Fluorine substituting for tellurium in rhombohedral Y2Te3 (R-3m) (Wyckoff position 6c at (0, 0, 0.22)) was studied in DFT-HSE06 (remark: further charges may be stable), where its (0/+) defect level above the top of the valence band equals 1.47 eV and its (0/+) defect level below the bottom of the conduction band equals 0.04 eV.

An antimony vacancy defect in orthorhombic CuPdSbS3 (P212121) was studied in DFT-HSE06 (remark: further charges may be stable), where its (−/+) defect level above the top of the valence band equals 0.40 eV, its (−/+) defect level below the bottom of the conduction band equals 0.95 eV, its (3−/−) defect level above the top of the valence band equals 1.02 eV and its (3−/−) defect level below the bottom of the conduction band equals 0.33 eV.

Within DD-RSH-CAM, a sulfur vacancy defect in emplectite BiCuS2 (Wyckoff position 4c at (0.38, 0.25, 0.68)) (remark: further charges may be stable) is found to have a (0/2+) defect level above the top of the valence band of 0.57 eV and a (0/2+) defect level below the bottom of the conduction band of 0.90 eV.

Sulfur substituting for fluorine in tetragonal Na5Nd4Si4O16F (I-4) was studied in r2SCAN with HSE06 band edges (remark: further charges may be stable; 4f levels left out), where its (+/3+) defect level above the top of the valence band equals 1.48 eV, its (+/3+) defect level below the bottom of the conduction band equals 4.85 eV, its (−/+) defect level above the top of the valence band equals 2.35 eV and its (−/+) defect level below the bottom of the conduction band equals 3.98 eV.

Within r2SCAN+rVV10 with HSE06 band edges, lithium substituting for mercury in orthorhombic Rb2Hg3S4 (Ibam) (4a site at (0, 0, 0.25)) is found to have a (−/+) defect level above the top of the valence band of 0.81 eV and a (−/+) defect level below the bottom of the conduction band of 1.91 eV.

Within DFT-HSE06, boron substituting for silicon in low cordierite Mg2Al4Si5O18 (4a site at (0, 0, 0.25)) (remark: further charges may be stable) is found to have a (−/0) defect level above the top of the valence band of 1.71 eV and a (−/0) defect level below the bottom of the conduction band of 5.01 eV.

Within DFT-HSE06, an oxygen self-interstitial in orthorhombic Lu3B5O12 (Pmna) is found to have a (2−/−) defect level above the top of the valence band of 4.07 eV and a (2−/−) defect level below the bottom of the conduction band of 3.10 eV.

A tellurium vacancy defect in tetragonal HgCd3Te4 (P-4m2) (on the 2g position, fractional coordinates 0, 0.5, 0.13) was studied in DFT-HSE06, where its (0/2+) defect level above the top of the valence band equals 0.65 eV and its (0/2+) defect level below the bottom of the conduction band equals 0.47 eV.